DFT-r2SCAN predicts that δ′-NbN (space group P63/mmc) has a near-Fermi-level density of states (DOS, window half-width ≈ 0.2 eV) of 0.177 states/eV per atom and a mean carrier speed at the Fermi energy of 4.859 10⁵ m/s.

PW91 gives a neutral vacant Zr site in monoclinic ZrGeSi4N8 (space group C2/m, no. 12) (56-atom cell) (remark: doubtful: the moment doesn't fit the electron count, so bands are partly filled on this k-mesh) a total magnetic moment per cell of 3.6 μ_B and a largest local spin magnetic moment μ_spin of 0.497 μ_B.